Computed values

Si(100)-(2×1), with one F on each dimer atom, C atom (in C2H5; bonded to 3 H and C) of reacted AlEt3 (split into C4H10AlF (with F from the slab, on F) and C2H5 (on Si)), coverage 0.85 per nm² / PBEsol ΔSCF on r2SCAN+rVV10 geometries (remark: its lab check passed, but had no case like this; other products may be lower) / C 1s BE (vs. E_vac of the adsorbate-free surface, one-point calibration to experiment): 290.31 eV
α-cristobalite SiO2(101) with a single-silanol density of 4.9 nm⁻², reaction OH* + AcOH → OAc* + H2O (surface group's replacement), A_cell = 1.63 nm² / HSE06-D3(BJ)//r2SCAN+rVV10 / calculated gap between the highest occupied and lowest unoccupied levels of the unreacted thin slab (surface states included): 7.75 eV / E_HOMO − E_vac of the slab before the reaction step: -9.19 eV / lowest unoccupied orbital energy of the unreacted slab on the vacuum scale: -1.44 eV / calculated band gap of the thin slab at the transition state (surface states included): 7.28 eV / calculated thin-slab E_g including surface states after reaction and desorption of any gaseous byproduct: 7.25 eV / highest occupied level of the slab relative to the vacuum level after the reaction and removal of any gaseous product: -8.56 eV
AlN(10-10) with coadsorbed OH (one on each surface Al) and H (one on each surface N), etch step *Al + *NH + HF(g) + H2O(g) → *Al-F + *NH-H + H2O(g) (HF splitting its H-F bond over Al and NH, with H2O as the proton's relay), A_cell = 0.93 nm² / HSE06-D3(BJ)//r2SCAN+rVV10 (remark: not checked against measurements; other bonds change too; the surface is metastable, as it has a lower form) / net energy change from isolated reactants to isolated products: -0.73 eV
a-In2O3, In atom (with a share of the trapped electrons; neighbours O at 2.11, 2.12, 2.15 and 2.35 Å; nearest metal In at 3.05 Å; 4.42 Å from the defect) at interstitial H (charge -1; as a hydroxyl; nearest metals In at 2.6 Å, In at 2.7 Å, In at 2.8 Å, In at 2.8 Å and In at 2.9 Å) / DFT (r2SCAN) (remark: not checked against measurements; a learned potential made the glass; metals trap two of the electrons, and in HSE06 such forms are almost never as stable as charge +1; includes a lasting rearrangement of the glass; without the cell's charged background, about 0.2 eV higher per unit of positive charge; with the core hole its sign may differ) / initial-state ΔBE(In 1s) vs. the In mean in the defect-free film: 0.49 eV / In 1s binding energy shift in the initial-state approximation, relative to the same atom without the defect: 0.66 eV
thermal ALD of ruthenium on Ru(10-11) with ruthenocene as the precursor and O3 as the co-reactant, doses: 10 Pa for 2 s then 100 Pa for 10 s, with 5 s purges / a mean-field microkinetic model on r2SCAN+rVV10//rev-vdW-DF2 (worse than guessing on published processes) (remark: this model missed its lab check; the model has no sink for the precursor's carbon, so any that stays limits growth; no sign that the precursor is stable; saturation is unsure, as dense layers rebuild the surface; the window has gaps) / maximum ALD window temperature in a 50–400 °C scan: 400 °C
wurtzite ZnO(10-10) face after fluorination to 11.9 F atoms per nm², C atom (bonded to H and 2 C) of intact adsorbed hexafluoroacetylacetone (enol), surface coverage 0.75 nm⁻² / HSE06 ΔSCF on r2SCAN+rVV10 geometries (remark: not checked against measurements; the surface is metastable, as it has a lower form; at best metastable, as a reacted form is lower; a bond of the surface opens; less sure, as electrons probably drifted into a level that the hole pulls down) / C 1s core-level shift (CLS) referenced to C bonded to H and 2 C atoms in gas-phase hexafluoroacetylacetone (Hhfac): 0.31 eV
zinc blende GeSi [F-43m], Mg(Si), ordered configuration, charge state 0, spin S = 2/2, n_def = 1 × 10²⁰ cm⁻³ / HSE06 (partly with r2SCAN force constants) + T-matrix and Boltzmann transport (remark: the same calculation in r2SCAN missed its lab check; leaves out scattering by the defect's spin or reorientation; the change in the bonds probably reaches beyond the atoms calculated; rough, as its electronic state depends on the k-points; the real, disordered material conducts heat much less well) / lattice thermal conductivity suppression (1 − κ_L/κ_L,0) at 300 K: 68 % / 300 K thermal resistivity rise due to defects: 16 m K/kW
decomposition of surface-bound BH2Cl to surface-bound BH2 and chlorine adatom on Rh(100) / harmonic transition-state theory on RPBE//rev-vdW-DF2 / log10 k_f(200 °C) in s⁻¹: 12.6 / log10 k_f(300 °C) in s⁻¹: 12.6 / log10 k_f(400 °C) in s⁻¹: 12.6 / lg(k_rev/s⁻¹) at 300 °C, site-normalised, unit coverages: 2.4 / base-10 logarithm of the reactive sticking coefficient at 300 °C: 0.0